DFT results

1. Cd₉TeSe₈ in Cm, middle pair: hybrid DFT (HSE06) calculated widest gap near the Fermi level 1.579 eV, calculated gap between filled and empty levels 1.579 eV
2. Ga₂YAl₂N₅ in Cm: DFT (PBEsol) volume 9.9 Å³ per atom
3. Pb₂ZnO₃ in P4mm: HSE03 calculated widest gap near the Fermi level 2.293 eV, calculated gap between filled and empty levels 2.293 eV
4. Y4O4TeSe in Cmmm: DFT (PBEsol) bulk modulus 88 GPa